{"compound": "Sr3CoPtO6", "space_group": "R-3c", "system": "Fe substituting for Co, 1 in 4", "method": "r2SCAN+rVV10", "total magnetization of the cell [Bohr magnetons]": 13}